First-principles data

compound	symmetry	case	method	remark	result
NaSnGaF6	P3	on the lattice of InSnGaF6	ωB97X	-	calculated band gap 9.92 eV
LaO6PbSb	P312, No. 149	under an applied pressure of 20 GPa	r²SCAN	without LO-TO splitting	highest-frequency Γ mode without LO–TO splitting 747 1/cm